Crystal  System  Functional  Remark  E_b (positive = bound) vs. free CH3 radical, E_F = E_CBM of GaN [eV]
three-N-backbonded Ga dangling bond plus CH3 near the interface between Si3N4 and the polar faces of GaN  in the GaN, 0.6 Å away from interface 1 with Si3N4, gallium face (0001)  HISS  one site in one model; the defect moves or rebonds away from this site; the site was built around H, so may be tight; a lower structure may be missing; its depth differs with its charge; not checked against measurements  0.33